DFT results

| crystal | symmetry | case | method | remark | result |
|---|---|---|---|---|---|
| scandium tin silicide Sc3Sn3Si2 | #189 | - | PBEsol | doubtful: the cell and its end members may not have kept one structure | energy of mixing from Sc3Si5 and Sc3Sn5 in the P-62m structure 26.51 meV/atom |
| CuYOSe | #129 | - | mBEEF | doubtful: it includes the strain energy of another functional's geometry | formation energy -2.15 eV/atom |
| Mg4As3P5 | P1 | - | GLLB-SC | - | electron effective mass 0.52 m_e |
| Ti4In3 intermetallic | #176 | (10-11) surface, 7.8 Å thick film | HSE06 | - | density of states within about 0.2 eV of the Fermi level 0.699 states/eV per atom |
| Ga4Al3P7 | I-4m2 | - | PBEsol | - | bulk modulus 86 GPa |
| β-WB | Cmcm | Re substituting for W, 1 in 14 | HSE06 | - | substitution energy 0.50 eV |
| barium bismuth sulfide Ba4Bi2S | #12 | (110) surface, 8.9 Å thick film | WC | - | electron affinity 2.14 eV |
| MoPt2-type Pt2W | - | substitutional tin impurity at the platinum site, 1/18 substitution | HSE06 | - | density of states within about 0.4 eV of the Fermi level 0.417 states/eV per atom |